Computed values

crystal; space group; case; functional; remark; substitution energy [eV]
ordered Ga0.25Al0.75N; No. 156; Zn_Ga, on 1 of 4 sublattice sites; PBEsol; -; 2.5
WSeTe; No. 186; As_Te, on 1 of 8 sublattice sites; PBE; doubtful: it includes the strain energy of another functional's geometry; 0.6
GeSiCSn; No. 186; Al_Ge, on 1 of 8 sublattice sites; PBEsol; -; 0.7
In2PN; No. 156; Zn_In (next to 3 N and 1 P), on 1 of 18 sublattice sites; PBE; -; 0.6
Mg2Pt3O8; R-3m; Bi substituting for Mg, 1 in 4; PBE; doubtful: it includes the strain energy of another functional's geometry; 4.2
MoWSSe3; No. 8; P_S (next to 1 Mo and 2 W), on 1 of 4 sublattice sites; PBE+D3(BJ); -; 1.7
Sn3MoS8; No. 166; Al_Sn, on 1 of 6 sublattice sites; r2SCAN; -; -1.4
HfTiCN; No. 123; Bi_Ti, on 1 of 8 sublattice sites; PBE; -; 7.8
NbWS2Se2; P-6m2; F substituting for S, 1 in 8; PET-MAD-S 1.6 (machine-learned potential); doubtful: it includes the strain energy of another functional's geometry; -2.4
Ga2Al2As3Bi; Pm; P substituting for As (site 2 of 3), 1 in 12; PET-OMAD-S (machine-learned potential); -; -0.1
MoSSe; P-1; In substituting for Mo (site 1 of 2), 1 in 8; vdW-DF-cx; doubtful: it includes the strain energy of another functional's geometry; 4.9
IrCu2Al3; C2/m; Zn substituting for Al (14-fold site), 1 in 12; PET-OMAD-S (machine-learned potential); -; 0.3
SnSi2N4; No. 11; B_Si (site 2 of 2), on 1 of 8 sublattice sites; r2SCAN; -; 3.4
ordered In0.25Ga0.75Se; -; Zn_In in a sheet, on 1 of 4 sublattice sites; r2SCAN+rVV10; doubtful: it includes the strain energy of another functional's geometry; 0.8
SnSSe; No. 5; As_Se (site 2 of 2), on 1 of 8 sublattice sites; PW91; doubtful: it includes the strain energy of another functional's geometry; 1.6
Li4Nb3Ti; No. 166; Mn_Li (site 1 of 2), -1% biaxial strain in the (111) plane, 1/16 doping; LDA; doubtful: it includes the strain energy of another functional's geometry; -2.0
AlAsN2O; No. 9; Sn_Al, on 1 of 6 sublattice sites; PBE+D3(BJ); doubtful: it includes the strain energy of another functional's geometry; 5.4
Fe8NiCo3; No. 221; As_Fe, on 1 of 16 sublattice sites; r2SCAN; doubtful: it includes the strain energy of another functional's geometry; -1.4
NbTaLi2O6; No. 146; W_Ta, on 1 of 4 sublattice sites; PBEsol; -; 3.2
In4Sn3Pb; I-42m; As substituting for Pb, 1 in 4; LDA; doubtful: it includes the strain energy of another functional's geometry; -0.3
MoSeTe; P-6m2; Sb substituting for Mo (next to 6 Se), 1 in 8; PBE; doubtful: it includes the strain energy of another functional's geometry; 3.3
SnZrS4; No. 74; P_S (next to 1 Sn and 2 Zr), on 1 of 16 sublattice sites; PBE+rVV10L; doubtful: it includes the strain energy of another functional's geometry; 2.4
Mo2WTaSe8; No. 156; Bi_Se (site 5 of 8), on 1 of 24 sublattice sites; PBE+D3(BJ); -; 1.8
SnSi3CGe3; No. 25; Bi_Sn, on 1 of 4 sublattice sites; PET-MAD-S 1.6 (machine-learned potential); -; 0.8